- Sc3Y2GaN6 (space group P-6m2): vdW-DF2 reciprocal of the direction-averaged inverse hole effective mass 0.363 m_0
- LiNbO3-type MgTiO₃ (space group R3c, #161): GW (G0W0@HSE06) theoretical E_gap 5.9 eV [experimental value: MgTiO3 (geikielite, R-3): band gap = 3.7 eV]
- Pb2CdSnSe4 (space group R3m), +1.6% uniaxial strain along [0001]: HSE06 hybrid DFT atomic volume 27 Å^3/atom
- CaMg5As4 (space group P-3m1), -3% biaxial strain in the (10-10) plane: HSE12 atomic volume 21 Å^3/atom
- ScZrCoZn (space group P4mm, #99): WC density of states N(E) averaged over approximately E_F ± 0.4 eV 0.807 states/eV per atom, spin polarization P close to the Fermi level 1.43 %, largest atomic spin magnetic moment 0.862 μB
- LiFe₂IO₆ (space group R3, #146), on the lattice of LiNi2IO6: r2SCAN+rVV10 largest atomic spin magnetic moment 3.853 μB
- Sr₂Sc₂O₅ (space group P4/mmm, #123): HSE06 hybrid DFT ΔH_f -3.3 eV per atom
- InGa5Sb6 (space group R3), +2% biaxial strain in the (0001) plane: r2SCAN0 theoretical E_gap 1.1 eV